DFT results

| Crystal | Symmetry | Theory | Energy of formation [eV/atom] |
|---|---|---|---|
| CaZrI6 | C2/c | r2SCAN+rVV10 | -1.35 |
| UFr5Se5 | C2/m | r2SCAN+rVV10 | -1.30 |
| Pb3PtBa | I4mm | r²SCAN | -0.58 |
| C8H12O8Si | P-42_1c | r2SCAN+rVV10 | -0.80 |